Simulation summary

[transition-state theory on rev-vdW-DF2//r2SCAN+rVV10] amorphous SiO2 with a surface OH concentration of 4.1 × 10¹⁴ cm⁻², etch step (*O)3SiF + HF(g) → (*O)2SiF2 + *OH (HF breaking the Si-O back bond, with a neighbouring group of the surface as the proton's relay), initial bond lengths at one Si site: Si–F 1.58 Å, Si–O 1.60, 1.61, 1.63 Å, cell area 1.45 nm² (remark: r2SCAN+rVV10 missed its lab check on barriers; one patch of a glass that a learned potential made; one site of one small amorphous model; the reference surface relaxed to a lower form; the surface is metastable, as it has a lower form): common logarithm of the reaction frequency per free site in s⁻¹ at 25 °C, gas supplied at 1 Torr = -2.4, common logarithm of the reaction frequency per free site in s⁻¹ at 250 °C, gas supplied at 1 Torr = -0.5, common logarithm of the reaction frequency per free site in s⁻¹ at 600 °C, gas supplied at 1 Torr = 0.5, base-10 logarithm of the forward rate constant in s⁻¹ at 25 °C, with the adsorbed state as the initial state = -0.4, base-10 logarithm of the forward rate constant in s⁻¹ at 250 °C, with the adsorbed state as the initial state = 5.0, base-10 logarithm of the forward rate constant in s⁻¹ at 600 °C, with the adsorbed state as the initial state = 7.8
[transition-state theory on r2SCAN+rVV10] Si(100)-(2×1), with one H on each dimer atom, etch step (*Si)2(*SiH)Si(NH2) + H2O(g) → (*Si)2Si(NH2)(OH) + *SiH2 (H2O breaking the Si-Si dimer bond), 1.18 nm² cell (remark: this method missed its lab check on barriers): decadic logarithm of the barrier-crossing frequency per vacant site in s⁻¹ from the gas at 1 Torr and 25 °C = -15.1, decadic logarithm of the barrier-crossing frequency per vacant site in s⁻¹ from the gas at 1 Torr and 250 °C = -7.8, decadic logarithm of the barrier-crossing frequency per vacant site in s⁻¹ from the gas at 1 Torr and 600 °C = -3.8, log10 of the forward rate constant (s⁻¹) at 25 °C, starting from the adsorbed reactant = -9.7, log10 of the forward rate constant (s⁻¹) at 250 °C, starting from the adsorbed reactant = -0.4, log10 of the forward rate constant (s⁻¹) at 600 °C, starting from the adsorbed reactant = 4.5
[transition-state theory on r2SCAN+rVV10] adsorbate-free Si(001)-2×1 with one Ge atom on the nearest crystallographically similar top site not bonded to the site, reaction PH3(g) → PH2* + H* (dissociative adsorption) at the two atoms of one dimer (bare Si and bare Si), 2.36 nm² slab cell (remark: this method missed its lab check on barriers): log10 of the number of barrier crossings per second per free site from the gas at 1 Torr, 1000 °C = 4.5
[transition-state theory on rev-vdW-DF2//r2SCAN+rVV10] GaN(0001)-(2×2):H with N adatoms, reaction GeH4(g) + H* → GeH3* + H2(g) (exchange with a surface group; the molecule's H atom bonds to the surface group's H atom, and the rest of the molecule stays on the surface) at a surface N adatom, 1.05 nm² slab cell (remark: not checked against measurements): log10 of the number of barrier crossings per second per free site from the gas at 1 Torr, 700 °C = -5.2, log10 of the number of barrier crossings per second per free site from the gas at 1 Torr, 900 °C = -3.8, log10 of the number of barrier crossings per second per free site from the gas at 1 Torr, 1100 °C = -2.7
[transition-state theory on HSE06-D3(BJ)//r2SCAN+rVV10] Cl/Ge(111), reaction SiCl2(g) + Cl* → SiCl3* (insertion in a surface bond) at a surface Ge atom, 1.25 nm² slab cell (remark: not checked against measurements): log10 of the number of barrier crossings per second per free site from the gas at 1 Torr, 300 °C = -0.4, log10 of the number of barrier crossings per second per free site from the gas at 1 Torr, 400 °C = -0.2, log10 of the number of barrier crossings per second per free site from the gas at 1 Torr, 500 °C = -0.1, base-10 logarithm of the rate constant (s⁻¹) at 300 °C, with the adsorbed state as the initial state = 7.5, base-10 logarithm of the rate constant (s⁻¹) at 400 °C, with the adsorbed state as the initial state = 8.0, base-10 logarithm of the rate constant (s⁻¹) at 500 °C, with the adsorbed state as the initial state = 8.4
[transition-state theory on r2SCAN+rVV10] InP(100)-(2×2), ending in P dimers with one H each, etch step *In + *PH2 + HF(g) → *In-F + PH3(g) (HF turning PH2 into PH3; once the site has reacted with 1 HF), lateral cell area of 1.39 nm² (remark: not checked against measurements; a spin crossing wasn't calculated; the products lie above the transition state): common logarithm of the reaction frequency per free site in s⁻¹ at 25 °C, gas supplied at 1 Torr = 4.6, common logarithm of the reaction frequency per free site in s⁻¹ at 250 °C, gas supplied at 1 Torr = 3.7, common logarithm of the reaction frequency per free site in s⁻¹ at 600 °C, gas supplied at 1 Torr = 3.2, base-10 logarithm of the forward rate constant in s⁻¹ at 25 °C, with the adsorbed state as the initial state = 5.3, base-10 logarithm of the forward rate constant in s⁻¹ at 250 °C, with the adsorbed state as the initial state = 8.1, base-10 logarithm of the forward rate constant in s⁻¹ at 600 °C, with the adsorbed state as the initial state = 9.6
[transition-state theory on ωB97M-V//r2SCAN+rVV10] chlorinated monoclinic HfO2(-111), with 9.2 Cl per nm², ligand transfer Cl* + Al(CH3)3 → CH3* + AlCl(CH3)2, which hands CH3 to a top Hf atom (originally bonded to 4 O and 3 Cl), 1.31 nm² cell (remark: r2SCAN+rVV10 missed its lab check on barriers; a lower path may exist; includes the strain of a crowded layer): common logarithm of the reaction frequency per free site in s⁻¹ at 150 °C, gas supplied at 1 Torr = -11.2, common logarithm of the reaction frequency per free site in s⁻¹ at 250 °C, gas supplied at 1 Torr = -9.3, common logarithm of the reaction frequency per free site in s⁻¹ at 350 °C, gas supplied at 1 Torr = -8.0, base-10 logarithm of the forward rate constant in s⁻¹ at 150 °C, with the adsorbed state as the initial state = -6.0, base-10 logarithm of the forward rate constant in s⁻¹ at 250 °C, with the adsorbed state as the initial state = -2.8, base-10 logarithm of the forward rate constant in s⁻¹ at 350 °C, with the adsorbed state as the initial state = -0.6
[transition-state theory on HSE06-D3(BJ)//r2SCAN+rVV10 with a ωB97M-V cluster correction] β-Si3N4(0001) with surface group densities of 6.0 nm⁻² for NH2 and 6.0 nm⁻² for NH, etch step (*N)2(*NH)Si(SH) + H2O(g) → (*N)2Si(OH)(SH)···*NH2 (H2O adding across the Si-N back bond (to *NH)), periodic slab with a lateral area of 1.50 nm² (remark: r2SCAN+rVV10 missed its lab check on barriers): decadic logarithm of the barrier-crossing frequency per vacant site in s⁻¹ from the gas at 1 Torr and 25 °C = -24.3, decadic logarithm of the barrier-crossing frequency per vacant site in s⁻¹ from the gas at 1 Torr and 250 °C = -13.2, decadic logarithm of the barrier-crossing frequency per vacant site in s⁻¹ from the gas at 1 Torr and 600 °C = -7.2, log10 of the forward rate constant (s⁻¹) at 25 °C, starting from the adsorbed reactant = -19.8, log10 of the forward rate constant (s⁻¹) at 250 °C, starting from the adsorbed reactant = -6.2, log10 of the forward rate constant (s⁻¹) at 600 °C, starting from the adsorbed reactant = 0.9
[transition-state theory on ωB97M-V//r2SCAN+rVV10] amorphous InGaZnO4 with 6.9 OH per nm², reaction O-Ga(NMe2)2* + H2O → O-Ga(NMe2)(OH)* + HNMe2 (co-reactant's ligand exchange; following O-H* + Ga(NMe2)3 → O-Ga(NMe2)2* + HNMe2; the grafted Ga is bonded to one O and one OH of the surface), 1.16 nm² cell (remark: r2SCAN+rVV10 missed its lab check on barriers; a higher saddle may lie on the way; a lower path may exist; one patch of a glass that a learned potential made): log10 of the number of barrier crossings per second per free site from the gas at 1 Torr, 100 °C = 0.7, log10 of the number of barrier crossings per second per free site from the gas at 1 Torr, 200 °C = 1.1, log10 of the number of barrier crossings per second per free site from the gas at 1 Torr, 300 °C = 1.4, log10 of the number of barrier crossings per second per free site from the gas at 1 Torr, 400 °C = 1.6, base-10 logarithm of the rate constant (s⁻¹) at 100 °C, with the adsorbed state as the initial state = 3.5, base-10 logarithm of the rate constant (s⁻¹) at 200 °C, with the adsorbed state as the initial state = 5.4
[transition-state theory on HSE06-D3(BJ)//r2SCAN+rVV10] Si(001)-2×1 with H background coverage around the reaction site and one Sn atom just beneath that site, reaction Si2H6(g) → SiH3* + SiH3* (dissociative adsorption) at the two atoms of one dimer (bare Si and bare Si), 2.36 nm² slab cell (remark: r2SCAN+rVV10 missed its lab check on barriers): log10 of the number of barrier crossings per second per free site from the gas at 1 Torr, 400 °C = 2.2, log10 of the number of barrier crossings per second per free site from the gas at 1 Torr, 600 °C = 2.3, log10 of the number of barrier crossings per second per free site from the gas at 1 Torr, 800 °C = 2.3, log10 of the number of barrier crossings per second per free site from the gas at 1 Torr, 1000 °C = 2.4, base-10 logarithm of the rate constant (s⁻¹) at 400 °C, with the adsorbed state as the initial state = 8.4, base-10 logarithm of the rate constant (s⁻¹) at 600 °C, with the adsorbed state as the initial state = 9.4
[transition-state theory on RPBE//r2SCAN+rVV10] diamond(111), with one H on each top C atom, reaction C-H* + HfCl4 → C-HfCl3* + HCl (ligand exchange on a hydrogen-ended surface), 0.88 nm² slab cell (remark: not checked against measurements): log10 of the number of barrier crossings per second per free site from the gas at 1 Torr, 100 °C = -62.0, log10 of the number of barrier crossings per second per free site from the gas at 1 Torr, 200 °C = -48.7, log10 of the number of barrier crossings per second per free site from the gas at 1 Torr, 300 °C = -40.1, log10 of the number of barrier crossings per second per free site from the gas at 1 Torr, 400 °C = -33.9
[transition-state theory on rev-vdW-DF2//r2SCAN+rVV10] pristine mixed-dimer-terminated GaP(001)-2×4, reaction AsH3(g) → AsH2* + H* (dissociative adsorption; AsH2 goes to the Ga atom and H to the P atom) at the two atoms of one dimer (bare Ga and bare P), 2.36 nm² slab cell (remark: r2SCAN+rVV10 missed its lab check on barriers): log10 of the number of barrier crossings per second per free site from the gas at 1 Torr, 400 °C = -0.1, log10 of the number of barrier crossings per second per free site from the gas at 1 Torr, 550 °C = 0.5, log10 of the number of barrier crossings per second per free site from the gas at 1 Torr, 700 °C = 0.9, base-10 logarithm of the rate constant (s⁻¹) at 400 °C, with the adsorbed state as the initial state = 7.2, base-10 logarithm of the rate constant (s⁻¹) at 550 °C, with the adsorbed state as the initial state = 8.2, base-10 logarithm of the rate constant (s⁻¹) at 700 °C, with the adsorbed state as the initial state = 8.9
[transition-state theory on r2SCAN+rVV10] clean Si(001)-2×1, with one C atom in the nearest like top site that isn't bonded to the site, reaction SiH4(g) → SiH3* + H* (dissociative adsorption) at the two atoms of one dimer (bare Si and bare Si), 2.36 nm² cell (remark: this method missed its lab check on barriers): log10 of the number of barrier crossings per second per free site from the gas at 1 Torr, 400 °C = 3.9, log10 of the number of barrier crossings per second per free site from the gas at 1 Torr, 600 °C = 3.7, log10 of the number of barrier crossings per second per free site from the gas at 1 Torr, 800 °C = 3.6, log10 of the number of barrier crossings per second per free site from the gas at 1 Torr, 1000 °C = 3.6, base-10 logarithm of the rate constant (s⁻¹) at 400 °C, with the adsorbed state as the initial state = 10.7, base-10 logarithm of the rate constant (s⁻¹) at 600 °C, with the adsorbed state as the initial state = 10.9